With PBE, we obtain for Cd2Hg2S3Se [Pmm2] (2 + 2 superlattice) a mean distance from Hg to its 4 nearest neighbours of 2.625 Å.